Computed values

a (110)-oriented Fe₂AlSi surface in Pm3̄m, #221 (terminated by Fe₂AlSi over Fe₂AlSi) was studied in DFT-r2SCAN, where its E_vac − EF equals 4.70 eV.
The (111) surface of half-Heusler MgNiBi in F-43m (ending in Bi over Ni) was studied in DFT-r2SCAN, where its E_vac − EF equals 4.47 eV.
Within DFT-r2SCAN, a (100)-oriented UAsP surface in P4/nmm, #129 (terminated by UAsP over UAsP) is found to have an E_vac − EF of 4.04 eV.
a (001)-oriented LaRhPd surface in Imma, #74 (terminated by La over 2 Rh) was studied in DFT-r2SCAN, where its E_vac − EF equals 2.12 eV.
Within DFT-r2SCAN, a (100)-oriented beta1-Ni₃Si surface (terminated by 2 Ni over NiSi) is found to have an E_vac − EF of 4.93 eV.
a (100)-oriented TmCoGa₅ surface in P4/mmm, #123 (terminated by 3 Ga over TmCoGa₂) was studied in DFT-r2SCAN, where its E_vac − EF equals 4.67 eV.
Within DFT-r2SCAN, a (001)-oriented SrAg₂Sn₂ surface in I4/mmm, #139 (terminated by Sr over Sn) is found to have an E_vac − EF of 2.53 eV.
a (101)-oriented SrFeCoGe₂ surface in I4̄m2, #119 (terminated by a half layer of Sr over Fe) was studied in DFT-r2SCAN, where its E_vac − EF equals 2.50 eV.
a (100)-oriented TbV₄Fe₈ surface in I4/mmm, #139 (terminated by a half layer of V over TbV₂Fe₂) was studied in DFT-r2SCAN, where its E_vac − EF equals 4.02 eV.
a (101)-oriented AgIn₂AsSe₂ surface in I4̄m2, #119 (terminated by Ag over Se) was studied in r²SCAN+rVV10, where its E_vac − EF equals 4.69 eV.
Within DFT-r2SCAN, the (10-11) surface of LaZn5 in P6/mmm (ending in half a plane of Zn over Zn and Zn) is found to have an E_vac − EF of 4.16 eV.
The (001) surface of YNi6Si6 in P-4b2 (ending in 2 Si over 2 Ni) was studied in DFT-r2SCAN, where its E_vac − EF equals 5.02 eV.
Within DFT-r2SCAN, a (001)-oriented HfCuGe surface in Pnma, #62 (terminated by Cu over Ge) is found to have an E_vac − EF of 4.54 eV.
Within DFT-r2SCAN, a (110)-oriented Heusler DyPd₂Sn surface (terminated by DyPd₂Sn over DyPd₂Sn) is found to have an E_vac − EF of 3.49 eV.
a (010)-oriented LuNiGa₄ surface in Cmcm, #63 (terminated by a half layer of Ga over Ga) was studied in DFT-r2SCAN, where its E_vac − EF equals 4.38 eV.
Within DFT-r2SCAN, a (100)-oriented Bi₂Ru₂O₇ pyrochlore surface (terminated by 2 O (out of 5 O) over O, BiRu₂ (out of Bi₂Ru₂) and O) is found to have an E_vac − EF of 5.75 eV.
Within DFT-r2SCAN, a (001)-oriented TaPd₂ surface in Immm, #71 (terminated by Pd over Ta) is found to have an E_vac − EF of 4.76 eV.
Within DFT-r2SCAN, the (11-21) surface of LaPt2B in P6222 (ending in B over Pt) is found to have an E_vac − EF of 3.47 eV.
The (001) surface of SrSc4O6 in Cmcm (ending in SrO over O) was studied in DFT-r2SCAN, where its E_vac − EF equals 2.84 eV.
The (01-12) surface of HoAu3Al7 in R-3c (ending in Au over Al and Ho) was studied in DFT-r2SCAN, where its E_vac − EF equals 4.16 eV.
a (100)-oriented PrV₂Al₂₀ surface in Fd3̄m, #227 (terminated by Pr (out of PrAl₄) over 4 Al) was studied in DFT-r2SCAN, where its E_vac − EF equals 3.60 eV.
a (101)-oriented Ag₂CuGeS₄ surface in I4̄, #82 (terminated by a half layer of Ag over S and Cu) was studied in DFT-r2SCAN, where its E_vac − EF equals 5.79 eV.
Within DFT-r2SCAN, a (101)-oriented Rh₂MnSb surface in I4/mmm, #139 (terminated by Rh over Sb) is found to have an E_vac − EF of 4.41 eV.
Within DFT-r2SCAN, the (101) surface of MnAu4 in I4/m (ending in Au over Au, Au and Mn) is found to have an E_vac − EF of 4.91 eV.
Within DFT-r2SCAN, a (110)-oriented Nb₃Si surface in I4̄, #82 (terminated by Nb over Nb and Nb) is found to have an E_vac − EF of 3.71 eV.
a (101)-oriented EuCu₄Al₈ surface in I4/mmm, #139 (terminated by Al over Cu₂Al₂) was studied in DFT-r2SCAN, where its E_vac − EF equals 4.39 eV.
Within DFT-r2SCAN, a (001)-oriented Mg₂CrIr₅B₂ surface in P4/mbm, #127 (terminated by 5 Ir over Mg₂CrB₂) is found to have an E_vac − EF of 4.70 eV.
Within DFT-r2SCAN, a (110)-oriented C15 CaAl₂ surface in Fd3̄m, #227 (terminated by a half layer of Al over CaAl) is found to have an E_vac − EF of 3.80 eV.
Within DFT-r2SCAN, a (001)-oriented KCu₄S₃ surface in P4/mmm, #123 (terminated by a half layer of K over S) is found to have an E_vac − EF of 1.69 eV.
a (001)-oriented C11b Zr₂Pd surface (terminated by Pd over Zr) was studied in DFT-r2SCAN, where its E_vac − EF equals 4.50 eV.
Within DFT-r2SCAN, the (101) surface of BaFe2P2 in I4/mmm (ending in P over Fe) is found to have an E_vac − EF of 4.34 eV.
The (10-11) surface of YMg2Ni9 in R-3m (ending in Y over Ni) was studied in DFT-r2SCAN, where its E_vac − EF equals 3.10 eV.